HSE12s gives Nb2B3 (niobium boride) in Cmcm, no. 63 a DOS near EF (about ±0.2 eV) of 0.237 states/eV per atom.